When an O atom (neighbours Ga at 1.81 Å (which has 4 O), Ga at 1.89 Å (5 O), Ga at 2.00 Å (4 O); 2.4 Å from the defect) at an O vacancy with one H 4.1 Å away (charge +1; as H on metal; the missing O was bonded to 3 Ga; the metals nearest to the vacant site are Ga at 2.2 Å, Ga at 2.6 Å, Ga at 2.9 Å, Ga at 3.1 Å and Ga at 3.1 Å) in amorphous ternary oxide containing indium and gallium in a mole ratio of 1 to 5 is calculated with HSE06 ΔSCF on r2SCAN geometries (remark: not checked against measurements; a learned potential made the glass; without the cell's charged background, about 0.2 eV higher per unit of positive charge), the O 1s core-level binding energy shift relative to the O average in the defect-free film is -0.23 eV.
When an O atom (bonded to 3 Al at 1.75 to 1.82 Å; 3.5 Å from the defect's centre; 3.4 Å into the amorphous Al2O3 from the interface) at an O vacancy with added 2 H (charge +2; 0.4 Å into the amorphous Al2O3 from the interface) in a stack of amorphous Al2O3 on amorphous SiO2 is calculated with PBEsol ΔSCF on HSE06 geometries (remark: atoms' shifts narrowly missed their lab check; one small model of the interface; includes a wider rearrangement of the stack), the ΔBE(O 1s) vs. the interior mean of defect-free amorphous Al2O3 is 1.80 eV, the O 1s binding energy shift due to initial-state effects, relative to the line averaged over the interior of the amorphous Al2O3 before the defect is introduced is 1.69 eV and the final-state contribution to the O 1s core-level shift relative to the mean line inside defect-free amorphous Al2O3 is 0.11 eV.
We ran r2SCAN ΔSCF on HSE06 geometries on an O atom (bonded to 2 Hf at 2.08 to 2.10 Å and 1 In at 2.13 Å; 1.9 Å from the defect's centre; 0.9 Å into the amorphous HfO2 from the interface) at an O vacancy (charge +2; 0.7 Å into the amorphous In3GaZn2O8 from the interface) in a stack of HfO2 on In3GaZn2O8 (both amorphous) (remark: atoms' shifts narrowly missed their lab check; one small model of the interface) and found that its ΔBE(O 1s) vs. the interior mean of defect-free amorphous HfO2 is 1.00 eV.
We ran LAK ΔSCF on r2SCAN geometries on an O atom (of a hydroxyl; neighbours In at 2.12 Å (which has 5 O), In at 2.25 Å (6 O), In at 2.44 Å (6 O); H at 1.042 Å; 1.04 Å from the defect) at interstitial H (charge +1; as a hydroxyl; nearest metals In at 2.6 Å, In at 2.6 Å, In at 2.7 Å, In at 2.7 Å and In at 2.8 Å) in amorphous mixed oxide of indium, gallium and zinc in the atomic proportions 5:1:3 (remark: a learned potential made the glass; without the cell's charged background, about 0.2 eV higher per unit of positive charge) and found that its O 1s core-level binding energy shift relative to the O average in the defect-free film is 1.11 eV.